DFT results

Q: What does RPBE on r2SCAN geometries give for dissolved Cu in Ti5Si3 (P63/mcm) (rich limits set by the pure elements or spontaneous vacancies, ignoring other compounds) (remark: the same calculation in r2SCAN missed its lab check)?
A: The equilibrium activation energy of diffusion by Ti vacancies, from its most stable site (Ti-rich) is 6.43 eV and the equilibrium activation energy of diffusion by Ti vacancies, from its most stable site (Si-rich) is 3.67 eV.

Task: estimate the DFT-r2SCAN result for tungsten impurity atoms dissolved in cubic TiN (titanium nitride) (Fm-3m) (rich limits set by the pure elements or spontaneous vacancies, ignoring other compounds) (remark: this method missed its lab check).
Answer: equilibrium activation energy of diffusion by Ti vacancies, from its most stable site (Ti-rich) 6.37 eV and equilibrium activation energy of diffusion by Ti vacancies, from its most stable site (N-rich) 4.16 eV